At the r²SCAN level, an O atom (bonded to 3 In and 1 Zn; 2.42 Å from the defect) at an O vacancy holding two H (charge +2; as one H on metal and a hydroxyl; the missing O was bonded to 3 In; nearest metals In at 1.9 Å, In at 2.2 Å, In at 2.7 Å, In at 3.1 Å and In at 3.3 Å) in amorphous In-Zn oxide (In:Zn = 5:1) (remark: not checked against measurements; a learned potential made the glass; without the cell's charged background, about 0.2 eV higher per unit of positive charge; with the core hole its sign may differ) shows an initial-state chemical shift of the O 1s binding energy from its mean in the defect-free film of 0.44 eV and an initial-state oxygen 1s core-electron binding energy minus that of the same atom without the defect of -0.01 eV.
At the HSE level, the carbon-fluorine pair (C_i–F_i) in 4H-silicon carbide (most stable geometry for each charge state) (remark: not checked against measurements) shows an algebraically smallest eigenvalue of Pij, the elastic dipole tensor, in the -2 charge state with EF at the valence-band edge (positive if the crystal expands) of 21.3 eV, an elastic dipole tensor, middle principal component, q = -2, EF at VBM, positive if the defect expands the lattice of 24.4 eV and an elastic dipole tensor, max. principal value (q = -2, EF at VBM, > 0 for expansion) of 32.1 eV.
At the rev-vdW-DF2 level, the reaction Ru(EtCp)(dmpd)* → Ru(dmpd)* + (EtCp)* on Ru(0001) precovered with 7.5 CO per nm² (1.59 nm² cell, dmpd: 2,4-dimethylpentadienyl) (remark: this method missed its lab check on clean surfaces' barriers; a lower path may have been missed; the saddle is mainly another motion than the bond's breaking) shows a barrier height from the adsorbed reactant to the transition state of 0.90 eV.
At the RPBE//rev-vdW-DF2 level, the reaction MoCp(CO)2(NO)* → MoCp(CO)2* + NO* on Mo(110) precovered with 9.1 NH per nm² (in-plane cell area 1.75 nm²) (remark: the layer has a lower arrangement that the search missed; the layer rearranges into a higher form than its reference, and a lower one may exist) shows a barrier height from the adsorbed reactant to the transition state of 0.93 eV, an ETS − E(gas-phase reactant) of -1.24 eV and a ΔEa,app (covered − clean), with gas-phase reference states of 1.72 eV.
According to GGA-PBEsol, the band of the Si-O stretch of OH bonded to Hf and Si (one mode per cell) at the reacting site before the step O-HfCl3* + N2H4 → O-HfCl2(NHNH2)* + HCl (earlier: HfCl4 binds at O-H and loses Cl as HCl) on α-cristobalite SiO2(101) surface with 4.9 single silanol groups per nm² (in-plane cell area of 1.6 nm²) (remark: not checked against measurements; less sure, as it couples to atoms that were held; rough, from few k-points) has an infrared band strength per cell, summed over the two in-plane axes of 440 km/mol.
According to ωB97M-V/C-PCM//B3LYP-D4, the aqueous cleavage of the Si-H bond of SiH3-H by OH⁻ with N(CH3)4⁺ (3 further explicit waters, etchant at 1 mol/L, its parts already together, associative path) (remark: this method missed its lab check) has a ΔG(separated reactants → reactant complex) at 25 °C of 26.2 kJ mol⁻¹, a first transition-state free energy referenced to the reactants at infinite separation (silicon–oxygen bond formation, 25 °C) of 33.4 kJ mol⁻¹, a free energy of intermediate 1 (adduct) at 25 °C with respect to the separated reactants of 23.0 kJ mol⁻¹, a relative Gibbs energy ΔG of INT2 (bond cleaved, incoming group bound to the central atom, 25 °C, separated reactants as zero) of 31.5 kJ mol⁻¹ and a ΔG of the product complex vs. separated reactants (25 °C) of -75.5 kJ mol⁻¹.
At the r2SCAN on HSE06 geometries level, an interstitial molybdenum atom (Mo_i) in wurtzite gallium nitride (charge +2, spin 1, about Cs symmetry, nucleus: N with 4 Ga at 1.99 to 2.06 Å and 1 Mo at 2.25 Å, 2.25 Å from the atom with the most spin, mean of 2 alike) shows a ¹⁴N NQCC of -0.57 MHz and a ∫(ρ↑ − ρ↓) dV over the atom's Voronoi cell of 0.062 electrons.
At the LDA level, Pca2₁ HfO2 with 6.25% Sc on cation sites, compensated by vacancies on 1.56% of O sites (epitaxial constraint: polar phase (001), biaxial strain +1%, orientation of lowest energy for this phase, 1 SQS, Hf30Sc2O63) (remark: not checked against measurements) shows a pseudocubic lattice parameter, shortest axis of 4.950 Å, an intermediate pseudocubic lattice constant of 5.027 Å and a longest pseudocubic axis of 5.226 Å.
According to DD-PBE0, H at an interstitial site in amorphous In-Sn-Zn oxide (In:Sn:Zn = 1:1:1 at. ratio) (18 electron-trapping sites sampled, Fermi level at the CBM) (remark: a learned potential made the glass; not checked against measurements) has a sites stable in the +1 charge state, as a share of all sites of 100 %.
At the RPBE//rev-vdW-DF2 level, the dissociation of BH2OC(CF3)(CHC(CF3)(O))* into hfac* and BH2* on the Ir(111) surface (hfac: hexafluoroacetylacetonate) (remark: not checked against measurements; a bond is so stretched that an adsorbate may be little more than its pieces; a lower, chelated state may have been missed) shows a ΔE_rxn (species adsorbed separately) of 0.35 eV.
At the r2SCAN + Landauer transport level, zinc on the Al sublattice at the Σ5 (310)[001] symmetric tilt grain boundary in L1₂-ordered Al3Sc (number of solute atoms per unit GB area = 0.95 nm⁻²) (remark: this method missed its lab check on pure metals' clean boundaries; may not be converged) shows a segregation-induced change in GB specific resistance of 0.010 fΩ m², an ASR (area-specific resistance) of 1.80 fΩ m², a R̄ of 51.0 % and a Landauer G/A of 0.2837 ×10¹⁵ S/m².
According to PBEsol on HSE06 geometries, an O vacancy (charge +1; spin moment 1 μB; 2.7 Å into the amorphous HfO2 from the SiO2/HfO2 interface nearest the channel's upper face; nearest its centre are Hf at 2.1 Å, Hf at 2.2 Å and O at 2.2 Å) in a stack of film of HfO2 on SiO2-covered Si(001) (remark: atoms' shifts narrowly missed their lab check; one small model of the interface) has an initial-state contribution to the defect-induced O 1s binding-energy shift of an atom 2.7 Å from the defect's center of 0.33 eV, an initial-state contribution to the defect-induced O 1s binding-energy shift of an atom 2.9 Å from the defect's center of 0.35 eV, an initial-state contribution to the defect-induced O 1s binding-energy shift of an atom 3.0 Å from the defect's center of 0.18 eV, an initial-state contribution to the defect-induced O 1s binding-energy shift of an atom 3.1 Å from the defect's center of 0.23 eV, an initial-state contribution to the defect-induced O 1s binding-energy shift of an atom 3.2 Å from the defect's center of 0.21 eV and an initial-state contribution to the defect-induced Si 2p binding-energy shift of an atom 3.3 Å from the defect's center of 0.45 eV.
At the r²SCAN level, vacancy-mediated scandium diffusion in rhodium aluminide (Pm-3m) (Al-substitutional, in a pair with V_Al, rich limits at Δμi = 0 or zero vacancy formation energy, whichever is reached first, without other compounds) (remark: this method missed its lab check; diffusion in real samples may be far faster) shows an activation energy of diffusion with equilibrium vacancies, Rh-rich of 2.23 eV and an activation energy of diffusion with equilibrium vacancies, Al-rich of 4.01 eV.
At the rev-vdW-DF2 level, COOH coadsorbed with EtCp on Rh(211) (EtCp preadsorbed at 1.7 nm⁻²) (in-plane cell area 1.78 nm²) (remark: this method missed its lab check on clean surfaces) shows a reaction energy to form it from the gases H2O, CH4 and H2 of 0.81 eV.
At the HSE level, a copper substitutional on hafnium (Cu_Hf) in hafnon (hafnium silicate) (charge 0, spin 3/2, about Cs symmetry, nucleus: Si with 4 O at 1.57 to 1.67 Å, 3.49 Å from the atom with the most spin) (remark: a lower, rearranged state exists; the ground state is unsure; the isotropic part lacks core polarization) shows a ²⁹Si HFC Axx (principal value of smallest magnitude) of 8.99 MHz, a ²⁹Si A-tensor principal component of second-largest magnitude of 9.61 MHz and a largest-magnitude principal value of the ²⁹Si hyperfine tensor of 9.83 MHz.
At the r²SCAN level, O at an interstitial site in amorphous In-Ga-Zn oxide (In:Ga:Zn = 1:2:1 at. ratio) (at a site where it rests at charge 0 as a peroxide ion, with O bonded to In at 2.11 Å, Zn at 2.11 Å, and O bonded to Ga at 1.85 Å, In at 2.32 Å) (remark: a learned potential made the glass; not checked against measurements, and a related check on crystals missed; one site in one model) shows a transition level (0/2-) above Ev of 0.53 eV.
According to r2SCAN+rVV10, w-GaN:Cr with Cr at 25% of cation sites (zero external stress, random alloy modelled by one Ga36Cr12N48 SQS) (remark: not checked against measurements) has a lattice constant a of 3.192 Å and a unit-cell dimension along the c axis of 5.157 Å.
According to r²SCAN, an O atom (bonded to 2 Ga and 1 Zn; 2.95 Å from the defect) at an O vacancy holding one H (charge -1; as H on metal; the missing O was bonded to 1 In, 1 Ga and 1 Zn; nearest metals Ga at 1.7 Å, In at 2.2 Å, Zn at 2.4 Å, Zn at 3.1 Å and Zn at 3.2 Å) in amorphous In-Ga-Zn-O (In:Ga:Zn = 1:1:2) (remark: not checked against measurements; a learned potential made the glass; it may ionize in a larger cell; metals trap two of the electrons, and in HSE06 such forms are almost never as stable as charge +1; without the cell's charged background, about 0.2 eV higher per unit of positive charge; with the core hole its sign may differ) has an initial-state chemical shift of the O 1s binding energy from its mean in the defect-free film of -0.02 eV and an initial-state oxygen 1s core-electron binding energy minus that of the same atom without the defect of -0.19 eV.
According to r²SCAN, a Ga atom (bonded to 4 O; 3.96 Å from the defect) at an O vacancy with one H 3.4 Å away (charge -1; as H on metal; the missing O was bonded to 3 In and 1 Ga; the metals nearest to the vacant site are Ga at 1.5 Å, Zn at 1.9 Å, Ga at 2.2 Å, Zn at 3.2 Å and Ga at 3.3 Å) in amorphous InGaZnO4 (remark: not checked against measurements; a learned potential made the glass; metals trap two of the electrons, and in HSE06 such forms are almost never as stable as charge +1; without the cell's charged background, about 0.2 eV higher per unit of positive charge; with the core hole its sign may differ) has an initial-state chemical shift of the Ga 1s binding energy from its mean in the defect-free film of -0.16 eV and an initial-state gallium 1s core-electron binding energy minus that of the same atom without the defect of 0.03 eV.
According to r²SCAN, an O atom (bonded to 2 Ga and 2 Zn; 3.22 Å from the defect) at an O vacancy (charge +2; the missing O was bonded to 3 Ga; nearest metals Ga at 1.6 Å, Ga at 2.2 Å, Ga at 2.6 Å, Ga at 3.3 Å and Ga at 3.4 Å) in a-GaZnO (Ga:Zn = 5:1) (remark: such values missed their lab check; a learned potential made the glass; includes a lasting rearrangement of the glass) has a ¹⁷O C_Q of 2.54 MHz and an electric field gradient asymmetry parameter of 0.19.
According to r2SCAN ΔSCF on r2SCAN+rVV10 geometries, an N atom (bonded to 2 H and N, and to Hf of the surface) of intact adsorbed N2H4 on hydroxylated monoclinic HfO2(001) surface (7.6 bridging OH/nm²) (adsorbed at an areal density of 0.95/nm²) (remark: not checked against measurements) has a chemical shift ΔEb of the nitrogen 1s binding energy relative to nitrogen bonded to 2 hydrogen atoms and to nitrogen in N2H4 vapour of 0.32 eV, an initial-state contribution to the N 1s core-level shift relative to N bonded to 2 H and N in gas-phase N2H4 of 2.22 eV and a final-state contribution to the N 1s core-level shift relative to N bonded to 2 H and N in gas-phase N2H4 of -1.90 eV.
At the LAK on r2SCAN geometries level, an O atom (bonded to 3 Ga; 2.76 Å from the defect) at interstitial H (charge +1; as a hydroxyl; nearest metals Ga at 2.4 Å, Ga at 2.6 Å, In at 2.7 Å, Ga at 2.8 Å and Ga at 3.0 Å) in amorphous In-Ga-Zn-O (In:Ga:Zn = 2:3:1) (remark: such values missed their lab check; a learned potential made the glass) shows a ¹⁷O C_Q of 4.49 MHz.
According to HISS, a palladium substitutional on gallium (Pd_Ga) in zinc blende gallium phosphide (F-43m) (total magnetization (μB): 2 for q = +1, 3 for q = 0) (remark: the spin is unsure; such barriers missed their lab check, and real ones can be far lower) has a Marcus barrier for valence-band hole capture by the 0 charge state of 0.00 eV.
At the TASK level, substitutional carbon (C_O) with additional hydrogen near the a-SiO2/a-InGaZnO4 heterointerface (2.5 Å into the a-InGaZnO4 from interface 2) (remark: one site in one model; a metastable level in HSE06; includes a wider rearrangement of the stack; an unsure charge correction; its depth differs with its charge; the same calculation in HSE06 missed its lab check) shows an ε(+2/+1) − E_VBM, a-InGaZnO4 of 1.45 eV.